Calculated properties

| crystal | case | method | remark | result |
|---|---|---|---|---|
| gas-phase negative ion formation via e⁻ + TaCl₄Br → TaCl₄ + Br⁻ | - | CCSD(T)//ωB97X-D3(BJ) | not checked against measurements | thermodynamic threshold (T = 0 K) -0.35 eV |
| non-crystalline In–Ga–Zn oxide with [In]:[Ga]:[Zn] = 3:1:1 | Ga atom (bonded to 4 O and 1 H; to 4 O without the defect; 2.04 Å from the defect) at an O vacancy with one H 2.8 Å away (charge -1; as H on metal; the missing O was bonded to 3 In; the metals nearest to the vacant site are In at 1.6 Å, In at 1.8 Å, In at 2.3 Å, In at 3.2 Å and Ga at 3.6 Å) | LAK on r²SCAN geometries | such values missed their lab check; a learned potential made the glass; it may ionize in a larger cell; metals trap two of the electrons, and in HSE06 such forms are almost never as stable as charge +1 | ⁷¹Ga quadrupole coupling constant (C_Q) 16.5 MHz |
| B3 aluminum phosphide | Au atom occupying an Al lattice site | DD-RSH-CAM | - | shortest Au–P bond length, q = +1 2.40 Å; off-centre displacement of the Au atom at charge +1 0.13 Å; shortest Au–P bond length, q = -1 2.42 Å; off-centre displacement of the Au atom at charge -1 0.08 Å; shortest Au–P bond length, q = -2 2.40 Å; off-centre displacement of the Au atom at charge -2 0.09 Å |
| non-crystalline In–Ga–Zn oxide with [In]:[Ga]:[Zn] = 3:2:1 | O atom (bonded to 1 In, 1 Ga and 1 Zn; 2.88 Å from the defect) at interstitial H (charge -1; as H on metal; nearest metals In at 1.8 Å, In at 2.2 Å, Zn at 2.8 Å, In at 3.2 Å and Ga at 3.4 Å) | LAK on r²SCAN geometries | such values missed their lab check; a learned potential made the glass; usually not the lowest form at this charge | nuclear quadrupole coupling constant C_Q of ¹⁷O 3.50 MHz |
| 4H-SiC slab with SiO₂-covered polar surfaces | added Si atom (bonded to 4 Si at 2.18 to 2.21 Å; 0.4 Å into the 4H-SiC from the interface at the C face (000-1) of 4H-SiC) at Si on C's site (charge 0; 0.4 Å into the 4H-SiC from the interface at the C face (000-1) of 4H-SiC) in a stack | HSE06 hybrid DFT | one small model of the interface | ground-state IAO charge of Si -0.34 e |
| bare Ru(0001) surface | C atom (bonded to 3 H and N, and to Ru of the surface; one of 2 alike) of intact adsorbed Ta(NMe2)5, adsorbate coverage of 0.99 per nm² | PBEsol ΔSCF on r²SCAN+rVV10 geometries | not checked against measurements; at best metastable, as a reacted form is lower | C 1s XPS chemical shift vs. C bonded to 3 H and N in gas-phase Ta[N(CH3)2]5 (adsorbate-free surface work function added) -0.37 eV |
| tetragonal P42/nmc HfO₂ with Al and P substituting 9.38% and 9.38% of the cations, respectively | 0 GPa, Hf₂₆Al₃P₃O₆₄ quasirandom supercell, single configuration | r²SCAN+rVV10 | the tetragonal cell is distorted, and is tetragonal only on average | unit-cell volume per cation site 32.50 Å^3 |
| gas-phase dissociative ionization e⁻ + CoCp(CO)(OH2) → CoCp(OH2) + CO⁺ + 2 e⁻ | - | ωB97M-V//ωB97X-D3(BJ) | not checked against measurements; a ground state's spin is unsure | thermodynamic threshold (T = 0 K) 15.46 eV |